Q: What does PBEsol give for L10 AuAg (space group P4/mmm)?
A: The average volume per atom is 16.9 A^3/atom.